* freestanding HfO2 membrane with (110) faces and 8 cation layers, derived from the tetragonal P42/nmc polymorph, pristine surface, indexed using lattice parameters 3.6, 3.6 and 5.2 Å: r2SCAN+rVV10 (remark: not checked against measurements) energy of the crystal that it was cut from relative to the bulk monoclinic (P21/c) phase 127.8 meV per cation
* a free-standing (112) film of 8 cation layers cut from tetragonal (P42/nmc) Hf0.5Zr0.5O2, indexed on a 3.6 × 3.6 × 5.2 Å cell, Hf and Zr in alternate planes, with 2 H2O taken up on each face per 37 Å² cell: PBEsol on r2SCAN+rVV10 geometries (remark: not checked against measurements) energy of the crystal that it was cut from relative to the bulk monoclinic (P21/c) phase 106.6 meV per cation
* a free-standing (001) film of 4 cation layers cut from polar orthorhombic (Pca21) ZrO2, polar axis c, with 2 H2O taken up on each face per 27 Å² cell, faces named by its polarization as cut: PBEsol on r2SCAN+rVV10 geometries (remark: not checked against measurements) energy of the crystal that it was cut from relative to the bulk monoclinic (P21/c) phase 52.3 meV per cation